NaPt<sub>2</sub>Te<sub>3</sub> [R-3m]
functional: DFT-LDA
formation energy: -0.5 eV per atom